DFT results

crystal, symmetry, case, method, remark, result
Fe₂Co, P-3m1, "(10-10) facet, 13.7 Å film", HSE, doubtful: it includes the strain energy of another functional's geometry, γ_surf 2.62 J/m^2
Ca₂Al₃GaB₄O₁₄, R3, -, r²SCAN, -, volume per atom 13.3 Å³ per atom
WMoSSe₂Te, P3m1, "neutral S on the W site (next to 6 Se), 48-atom cell", r2SCAN+rVV10, -, computed energy separation between the highest filled and lowest empty states 0.000 eV
CsTl₂NbTe₄, I-42m, "(100) facet, 8.2 Å film", HISS, -, computed smallest direct gap 2.325 eV
Mo₂Co₃Si₄, Imm2, "(010) facet, 5.8 Å film", SOGGA, -, work function 4.49 eV
D022 niobium trialuminide, -, "Rh on the Nb site, 1 in 9", PET-OMat-S (machine-learned potential), -, energy of substitution 0.20 eV
ZrTi₂SiO₈, Cmmm, "neutral Si-site vacancy, 48-atom cell", r²SCAN, -, average outward breathing displacement of the defect's nearest neighbours 0.214 angstrom; greatest distance moved by any host atom 0.223 angstrom
GaAl₅As₄Sb₂, P2, "Be on the Al site (site 1 of 3), 1 in 10", r²SCAN, -, "lattice parameter a 5.769 angstrom; b-axis lattice constant 5.833 angstrom; c 9.135 angstrom; ⟨d_NN⟩ (dopant site, 4-fold coordination) 2.359 angstrom; ΔV/V (per-atom volumes) -2.175 %"